DFT results

* CsI (Fm-3m, no. 225), (110)-oriented surface, slab thickness = 5.4 Å: SCAN VBM depth below vacuum 5.61 eV; vs expt.: CsI (Pm-3m): ionisation energy = 6.45 eV (photoelectric threshold)
* CoSn2 (I4/mcm), Bi substituting for Sn, 1 in 16: r2SCAN mean density of states in a window of roughly ±0.4 eV centred on EF 0.513 states/eV per atom